Computed values

orthorhombic germanium selenide, substitutional Au on the Ge site / DD-RSH-CAM (remark: this charge state isn't settled) / nearest-neighbour Au–Se distance, charge state +1: 2.54 Å / Au off-site displacement, q = +1: 1.31 Å